Calculated properties

At the PET-MAD corrected by r²SCAN, by classical dynamics at 300 K level, monoclinic La2O6S (C2/c, no. 15) shows a linear thermal expansion coefficient at room temperature from molecular dynamics with a DFT-corrected potential of 12.9 10⁻⁶/K. According to PET-MAD corrected by r²SCAN, by classical dynamics at 300 K, orthorhombic CsO6SbW (Ima2, no. 46) (temperature: 1200) has a linear thermal expansion coefficient at room temperature from molecular dynamics with a DFT-corrected potential of 5.8 10⁻⁶/K. According to PET-MAD corrected by r²SCAN+U, by classical dynamics at 300 K, Co2Nb4O13 (C2/m) (temperature: 1200) has a linear thermal expansion coefficient at room temperature from molecular dynamics with a DFT-corrected potential of 3.8 10⁻⁶/K. According to PET-OMAD corrected by PBEsol, by classical dynamics at 300 K, rhombohedral CsO12V3Zr2 (R-3c, no. 167) (temperature: 800) has a linear thermal expansion coefficient at room temperature from molecular dynamics with a DFT-corrected potential of -2.6 10⁻⁶/K. At the PET-OMat corrected by r²SCAN, by classical dynamics at 300 K level, HoVO4 (I41/amd) shows a linear thermal expansion coefficient at room temperature from molecular dynamics with a DFT-corrected potential of 6.1 10⁻⁶/K. At the PET-MAD corrected by r²SCAN, by classical dynamics at 300 K level, trigonal BaO6Ta2 (P-31m, no. 162) (temperature: 1200) shows a linear thermal expansion coefficient at room temperature from molecular dynamics with a DFT-corrected potential of 6.6 10⁻⁶/K. According to PET-MAD corrected by r²SCAN, by classical dynamics at 300 K, TlPaWO6 (Ima2) (temperature: 1200) has a linear thermal expansion coefficient at room temperature from molecular dynamics with a DFT-corrected potential of -0.5 10⁻⁶/K. At the PET-MAD corrected by r²SCAN, by classical dynamics at 300 K level, tetragonal O5Ta2 (I41/amd, no. 141) (temperature: 1200) shows a linear thermal expansion coefficient at room temperature from molecular dynamics with a DFT-corrected potential of 1.3 10⁻⁶/K. According to PET-MAD corrected by r²SCAN, by classical dynamics at 300 K, paraelectric Al2BaO4 (temperature: 1200) has a linear thermal expansion coefficient at room temperature from molecular dynamics with a DFT-corrected potential of 9.9 10⁻⁶/K. At the PET-MAD corrected by r²SCAN, by classical dynamics at 300 K level, monoclinic InNbO6Sr2 (P21/c, no. 14) shows a linear thermal expansion coefficient at room temperature from molecular dynamics with a DFT-corrected potential of 10.7 10⁻⁶/K. At the PET-MAD corrected by r²SCAN, by classical dynamics at 300 K level, triclinic CuO8W2Y (P-1, no. 2) (temperature: 1200) shows a linear thermal expansion coefficient at room temperature from molecular dynamics with a DFT-corrected potential of 6.7 10⁻⁶/K.